Simulation summary

A Nb–Ge defect pair (Nb_Zr–Ge_Zr) in baddeleyite (ZrO2) (charge -2, spin 1/2, about C1 symmetry, nucleus: Ge with 3 O at 1.95 to 2.02 Å, part of the defect, 3.09 Å from the atom with the most spin) was studied in HSE06, where its quadrupole coupling eQVzz/h of ⁷³Ge equals 51.0 MHz, its field-gradient asymmetry η equals 0.35, its net spin on the atom (in its Voronoi cell) equals 0.001 electrons, its net s spin on the atom (in its PAW sphere) equals -0.001 electrons and its net p spin on the atom (in its PAW sphere) equals 0.002 electrons.
Within HSE06, a Si–F defect pair (Si_Ge–F_O) in α-quartz GeO2 (charge 0, spin 1/2, about C1 symmetry, nucleus: Ge with 3 O at 1.77 to 1.78 Å, with the most spin) (remark: this charge is never the stable one) is found to have a quadrupole coupling eQVzz/h of ⁷³Ge of -9.04 MHz, a field-gradient asymmetry η of 0.77, a net spin on the atom (in its Voronoi cell) of 0.502 electrons, a net s spin on the atom (in its PAW sphere) of 0.215 electrons, a net p spin on the atom (in its PAW sphere) of 0.161 electrons and a net d spin on the atom (in its PAW sphere) of 0.007 electrons.
A Ge–Ge defect pair (Ge_Al–Ge_Al) in sapphire (Al2O3) (charge -1, spin 1/2, about C1 symmetry, nucleus: Ge with 6 O at 2.05 to 2.31 Å, part of the defect, 3.43 Å from the atom with the most spin) was studied in HSE06 (remark: this charge is never the stable one), where its quadrupole coupling eQVzz/h of ⁷³Ge equals -19.4 MHz, its field-gradient asymmetry η equals 0.42, its net spin on the atom (in its Voronoi cell) equals 0.002 electrons and its net s spin on the atom (in its PAW sphere) equals 0.001 electrons.